First-principles data

VFeGa (space group I4mm) by PET-OMat-S (machine-learned potential) => wavenumber of the lowest-lying optical phonon at the Brillouin zone centre (negative if imaginary) 196.0 cm^-1
C5H8N4O4 (space group Cc) by r²SCAN+D3(BJ) => wavenumber of the lowest-lying optical phonon at the Brillouin zone centre (negative if imaginary) 62.75 cm^-1
Al1 Ni4 U1 (space group F-43m, cubic) by MACE-MPA-0 (machine-learned potential) => wavenumber of the lowest-lying optical phonon at the Brillouin zone centre (negative if imaginary) 51.91 cm^-1
TaNb9 (space group P4/mmm) by GFN1-xTB (tight binding) => wavenumber of the lowest-lying optical phonon at the Brillouin zone centre (negative if imaginary) 41.73 cm^-1
Ge3 Si1 (space group P21/m, monoclinic) by GGA-PBEsol => wavenumber of the lowest-lying optical phonon at the Brillouin zone centre (negative if imaginary) 51.38 cm^-1
thortveitite-type In2Si2O7, +2% axial strain in the [001] direction by GGA-PBEsol => wavenumber of the lowest-lying optical phonon at the Brillouin zone centre (negative if imaginary) 107.0 cm^-1, orientationally averaged electronic relative permittivity εr,∞ 3.472, zero-frequency electronic refractive index (directional average) 1.863
Mg1 Pb4 S3 Se2 (space group I4/mmm, tetragonal) by PET-OMAD-S (machine-learned potential) => wavenumber of the lowest-lying optical phonon at the Brillouin zone centre (negative if imaginary) -126.2 cm^-1
Ag1 Cu4 Rh3 (space group Cm, monoclinic) by SevenNet-0 (machine-learned potential) => wavenumber of the lowest-lying optical phonon at the Brillouin zone centre (negative if imaginary) 42.04 cm^-1
Au1 Co5 (space group Cmmm, orthorhombic) by EAM (force field) => wavenumber of the lowest-lying optical phonon at the Brillouin zone centre (negative if imaginary) 120.7 cm^-1
Ag2 Ca3 Sn1 (space group P4/mmm, tetragonal) by HSE06 hybrid DFT => wavenumber of the lowest-lying optical phonon at the Brillouin zone centre (negative if imaginary) 61.15 cm^-1
Mn2 Nb1 Ni1 O6 (space group P1, triclinic) by GGA-PBEsol => wavenumber of the lowest-lying optical phonon at the Brillouin zone centre (negative if imaginary) 138.9 cm^-1
Pb1 S1 Se1 Sn1 (space group Pmmn, orthorhombic) by GGA-PBEsol => wavenumber of the lowest-lying optical phonon at the Brillouin zone centre (negative if imaginary) -100.2 cm^-1
C5H5BrNO4Re (space group P-1, triclinic), under 3 GPa by r²SCAN+D3(BJ) => wavenumber of the lowest-lying optical phonon at the Brillouin zone centre (negative if imaginary) 32.07 cm^-1
Np (space group P4/nmm), +3.6% biaxial strain in the (001) plane, other dimensions held by GGA-PBEsol => wavenumber of the lowest-lying optical phonon at the Brillouin zone centre (negative if imaginary) 59.65 cm^-1
Al3 Np1 (space group Pm-3m, cubic) by r2SCAN meta-GGA (remark: not the ground state) => wavenumber of the lowest-lying optical phonon at the Brillouin zone centre (negative if imaginary) 183.5 cm^-1
C2 Os1 U2 (space group I4/mmm, tetragonal) by GGA-PBEsol => wavenumber of the lowest-lying optical phonon at the Brillouin zone centre (negative if imaginary) 95.22 cm^-1
Al4 Co2 Ir1 Ni1 (space group Pmm2, orthorhombic) by GGA-PBEsol => wavenumber of the lowest-lying optical phonon at the Brillouin zone centre (negative if imaginary) 93.04 cm^-1
Fe1 Ga1 Mn1 V1 (space group F-43m, cubic) by rVV10 => wavenumber of the lowest-lying optical phonon at the Brillouin zone centre (negative if imaginary) 207.4 cm^-1
Ce1 O1 P1 Pt1 (space group P4/nmm, tetragonal) by SevenNet-0 (machine-learned potential) => wavenumber of the lowest-lying optical phonon at the Brillouin zone centre (negative if imaginary) 16.28 cm^-1
O2 Pr2 Zr1 (space group I4/mmm, tetragonal) by GGA-PBEsol => wavenumber of the lowest-lying optical phonon at the Brillouin zone centre (negative if imaginary) 75.08 cm^-1
Al1 Co1 Cu1 Ni1 (space group Pmmm, orthorhombic) by HSE06 hybrid DFT (remark: doubtful) => wavenumber of the lowest-lying optical phonon at the Brillouin zone centre (negative if imaginary) 133.2 cm^-1
monoclinic benzene (C6H6) (space group P21/c, monoclinic), under 1 GPa by rVV10 => wavenumber of the lowest-lying optical phonon at the Brillouin zone centre (negative if imaginary) 48.94 cm^-1
Ca4 Ni4 Pb1 (space group C2/m, monoclinic) by GGA-PBEsol => wavenumber of the lowest-lying optical phonon at the Brillouin zone centre (negative if imaginary) 61.76 cm^-1
As1 Au1 Zn1 (space group P63mc, hexagonal) by PET-OMat-S (machine-learned potential) => wavenumber of the lowest-lying optical phonon at the Brillouin zone centre (negative if imaginary) 28.73 cm^-1